Ti2Mo2Ru (I4/mmm) | r²SCAN | E_f: -0.45 eV per atom
CdSe (Pa-3) | r2SCAN+rVV10 | E_f: -0.67 eV per atom [observed: CdSe (P63mc): formation enthalpy = -136 kJ/mol]
CdAl3SnAs5 (P1) | r²SCAN | E_f: -0.44 eV per atom
bcc Na | r²SCAN | E_f: 0.00 eV per atom
Ba2NdReO6 (C2/m) | r²SCAN | E_f: -2.82 eV per atom
Tl4TiS4 (P-1) | r2SCAN+rVV10 | E_f: -0.82 eV per atom
Co3ZnGe4 (R-3m) | r²SCAN | E_f: 0.00 eV per atom
Zr4Mn3Fe3Ni2 (R-3m) | r²SCAN | E_f: -0.20 eV per atom
CsSrRuIr3Si2As2 (Pmm2) | r²SCAN | E_f: -0.73 eV per atom
zincblende CoO (F-43m) | r2SCAN+U | E_f: -1.23 eV per atom [observed: CoO (cubic, Fm-3m): formation enthalpy = -239.3 kJ/mol, or -1.24 eV/atom (298 K)]
Cd4TiO2F8 (P4/nmm) | HSE06+D3 | E_f: -2.42 eV per atom
YFe2Si2 (I4/mmm) | r²SCAN | E_f: -0.58 eV per atom
ZrCoH2 (Cmcm) | r²SCAN | E_f: -0.42 eV per atom
LiMg2(OH)2F3 (P3m1) | r2SCAN+rVV10 | E_f: -2.68 eV per atom
spinel HgIn2S4 | r2SCAN+rVV10 | E_f: -0.65 eV per atom
InMo3O6 (P-62m) | r²SCAN | E_f: -1.77 eV per atom